Calculated properties

Task: estimate the HSEsol result for rhombohedral NaGdSe<sub>2</sub>(11-20) surface (R-3m) (thickness t = 6.2 Å).
Answer: magnetic moment 1.75 μB per atom

Q: What does HSE12s give for hexagonal Ni<sub>6</sub>CoPt (P-6m2) (remark: doubtful: the cell isn't fully relaxed)?
A: The magnetic moment is 1.19 μB per atom.